At the BEEF-vdW level, a neutral Ge monovacancy (VGe) in ScRu2Ge2 (I4/mmm) (25-atom cell) shows an electronic density of states near the Fermi level (within about 0.4 eV) of 0.586 states/eV per atom.

At the HSEsol level, TiTe (P4/nmm) shows an electronic density of states near the Fermi level (within about 0.4 eV) of 0.502 states/eV per atom.